DFT results

At the r2SCAN level, Rh₃GaPb₂ (No. 191) shows a density of 11.07 g/cm^3, a decomposition energy ΔE_d (compound minus competing phases) of 194 meV/atom, a cohesive energy E_c of 4.29 eV per atom and a total DOS at the Fermi energy of 0.70 per eV per atom. At the strained cells' levels (r2SCAN, without spin-orbit coupling) level, KPbLaSn₂Te₅ (No. 160) (temperature: 600, bands: hse06, carriers: electrons, doping: 19) shows a deformation potential constant E_1 for electrons of 3.3 eV. At the r2SCAN level, the (110) surface of β-manganese dioxide (No. 136) shows an ionization energy of 7.4 eV. At the r2SCAN+rVV10 level, Cs₂ZnSnTe₄ (No. 15) shows a volume per atom of 41 Å3/atom. According to r2SCAN, Fe₄Co₈Ga₃Ge (No. 166) has a shear modulus G of 105 GPa and a Young's modulus of 269 GPa. At the r2SCAN+rVV10 level, CdTe (Pm-3n) shows a formation energy per atom of -0.4 eV per atom. In the lab, CdTe (F-43m) shows a formation enthalpy of -24.3 kcal/mol (298 K). At the the Bethe-Salpeter equation for an X-ray absorption spectrum (on r2SCAN's bands) level, (S₁₂)(CO₂) (No. 166) shows a X-ray absorption cross section at the first maximum of the oxygen K edge from the Bethe–Salpeter equation of 6.35 Mb. At the PBEsol level, V₃Co₂PN (No. 227) shows a formation energy per atom of -0.9 eV per atom. At the r2SCAN level, CsHg₂F₆ (No. 225) shows a formation energy per atom of -1.8 eV per atom. At the r2SCAN, for the best-conducting or the mean polarisation level, Ge4MoReN8 (Pmma) shows a ħω at interband Im ε = 1 (best-conducting or mean polarization) of 0.56 eV and a lowest plasmon energy for the most conductive or the average polarisation of 0.95 eV. At the Meep, on r2SCAN with the gap of HSE06 level, Mg2GeS4 (Pnma) shows a wire-grid polarisation extinction ratio for 193 nm light of 42.2 dB and a transmittance of the wire-grid polariser at a wavelength of 193 nm of 14 %. According to PBEsol, Th₃PaC₄ (No. 12) has a total magnetic moment per atom of 0.0 Bohr magnetons per atom. At the r2SCAN level, the (001) surface of NdLuSc2O6 (Pmn21) shows a surface energy per unit area of 1.6 J/m^2. At the HSE06 level, YTiOsO₆ (No. 149) shows a formation energy per atom of -2.5 eV per atom. At the r2SCAN+rVV10 level, Sr₃SnSe₂S₂ (No. 8) shows a volume per atom of 29 Å3/atom. At the r2SCAN level, BaSrBiZnO₆ (No. 216) shows an rms group velocity of electrons at the Fermi energy of 2.49 10⁵ m/s, an intraband plasma frequency for a-axis polarisation of 2.56 eV, a plasma frequency along the b axis of 2.56 eV and a c-axis plasma energy ħω_p of 2.56 eV. According to r2SCAN+rVV10, Be₂SiS₄ (No. 31) has a total magnetic moment per atom of 0.0 Bohr magnetons per atom. According to a model fitted to full electron-phonon transport (PBEsol, on bands fitted to HSE06's, with spin-orbit coupling), WMoTe₄ (No. 187) (carriers: holes) has a highest direction-averaged hole power factor (PF), modeled by a fit to full matrix elements of 26 μW/(cm K²). At the r2SCAN+U level, Cu₅TaO₆ (No. 2) shows a theoretical band gap of 1.3 eV. At the the Boltzmann equation for a metal (on r2SCAN's electron-phonon coupling, with PBEsol's spin-orbit correction) level, Sc₃SnN (No. 221) (spin-orbit: if heavy) shows an intrinsic (phonon-limited) resistivity ρ_e-ph at T = 300 K (r²SCAN plus SOC correction, if any) of 31.44 uOhm cm, a r2SCAN electron-phonon resistivity at 300 K in the lowest-resistivity direction, including any SOC correction of 31.44 uOhm cm, a resistivity anisotropy ρ_max/ρ_min (r2SCAN, with any spin-orbit correction) of 1.00, an electron λ_mfp (300 K, r2SCAN, any SOC correction applied) of 4.7 nm, a Drude momentum relaxation time of electrons at 300 K in r2SCAN, with any spin-orbit coupling correction included of 11.1 fs and a line resistivity at 8 nm linewidth and 300 K (square cross-section, r2SCAN with any spin-orbit coupling correction) of 52.1 uOhm cm. At the HSE06 level, YNb₃S₆ (No. 182) shows a theoretical band gap of 1.0 eV. According to r2SCAN, the (121) surface of GdNbO₃ (No. 29) (remark: may be polar) has a surface energy per unit area of 1.6 J/m^2. According to HSE06, Mg₂CdSb₆ (No. 98) has a theoretical band gap of 0.6 eV. According to HSE06, LiAg₂SbO₄ (No. 10) has a total magnetic moment per atom of 0.0 Bohr magnetons per atom.